The ligand transfer O* + NbCl5 → O-NbCl4* + Cl*, which hands Cl to a top Si atom (originally bonded to 4 O) on amorphous SiO2 at a free-OH density of 1.4 nm⁻² (surface unit cell of 1.45 nm²) was studied in rev-vdW-DF2//r²SCAN+rVV10 (remark: not checked against measurements; one patch of a glass that a learned potential made; the site is in a strained three-membered ring; the surface is metastable, as it has a lower form), where its pre-reaction adsorption energy, negative for a bound state equals -0.80 eV and its product energy with respect to the separated reactants equals -1.40 eV. The etch step (*Si)2(*SiCl)SiCl + Br2(g) → (*Si)2SiBrCl + *SiBrCl (Br2 breaking the Si-Si dimer bond) on chlorine-passivated Si(100)-2×1 surface with one chlorine atom on each dimer atom (1.18 nm² supercell) was studied in rev-vdW-DF2//r²SCAN+rVV10 (remark: not checked against measurements), where its pre-reaction adsorption energy (negative = favorable) equals -0.21 eV. The reaction SiHCl3(g) → SiCl3* + H* (dissociative adsorption) at two neighbouring atoms of a step's edge (bare C and bare C) on otherwise hydrogen-covered (0001) face of 4H-SiC with bilayer steps (surface cell area 2.62 nm²) was studied in HSE06-D3(BJ)//r²SCAN+rVV10 (remark: not checked against measurements), where its adsorption energy prior to reaction, negative for binding equals -0.53 eV and its E_rxn (product vs. separated reactants) equals -3.77 eV. The etch step (*Ge)SiF3 + HF(g) → *GeH + SiF4(g) (HF breaking the last Si-Ge back bond; once the site has reacted with 2 F2) on 2×1-reconstructed Si0.5Ge0.5(100) surface, one F per dimer atom (Si site with initial d(Si–F) = 1.56, 1.59, 1.59 Å and d(Si–Ge) = 2.36 Å, 1.22 nm² supercell) was studied in HSE06-D3(BJ)//r²SCAN+rVV10 with a ωB97M-V cluster correction (remark: not checked against measurements; one random arrangement of the alloy), where its pre-reaction adsorption energy, negative for a bound state equals -0.43 eV.